With r²SCAN, we obtain for F trapped at a vacancy of Pd in hexagonal palladium silicide (Pd2Si) (#189) (most stable of the nonequivalent Pd vacancy sites, F neighboring 1 Si) a shortest fluorine-silicon distance of 1.69 Å and a F–vacancy distance (vacancy on the nearest ideal Pd site) of 1.10 Å.

With r²SCAN, we obtain for fluorine interstitial migration in orthorhombic nickel silicide (Ni2Si) (#62) (highest-energy TS for 3D migration, F coordination: 2 Si + 4 Ni) a shortest fluorine-silicon distance of 1.85 Å, a shortest fluorine-nickel distance of 2.00 Å, a F offset from the nearest ideal Si position of 1.50 Å and a F hop length of 1.06 Å.

Calculations on fluorine interstitial migration in orthorhombic titanium silicide (TiSi2) (#63) ((010) in-plane diffusion, highest-lying saddle configuration, fluorine neighboured by 2 Si and 1 Ti) with r²SCAN yield a shortest fluorine-silicon distance of 1.68 Å, a shortest fluorine-titanium distance of 2.03 Å, a F offset from the nearest ideal Si position of 1.07 Å and a F hop length of 1.36 Å.

Calculations on the F(i) defect in orthorhombic nickel silicide (NiSi) (#62) (another low site, F takes a site of Si and pushes that atom out, F next to 1 Si and 2 Ni, host Si displaced off the lattice sites, 0.64 Å from the nearest ideal Si site) with r²SCAN yield a shortest fluorine-silicon distance of 1.68 Å and a shortest fluorine-nickel distance of 2.04 Å.

Calculations on the F(i) defect in cubic cobalt silicide (CoSi) (#198) (most stable position, F coordination: 2 Si + 2 Co) with r²SCAN yield a shortest fluorine-silicon distance of 1.71 Å, a shortest fluorine-cobalt distance of 1.89 Å and a F offset from the nearest ideal Si position of 1.19 Å.